rev-vdW-DF2 predicts that WO2Cl2 on the (110) surface of tungsten (remark: a pose with a barely broken bond is lower; some starts fell apart, so it may be short-lived) has a shortest adsorbate-surface W-W bond length of 2.44 Å, a minimum adsorbate–surface Cl–W distance of 2.57 Å, a minimum adsorbate–surface O–W distance of 1.98 Å, a longest W-Cl bond length in the adsorbate of 2.77 Å and a longest W-O bond length in the adsorbate of 1.87 Å.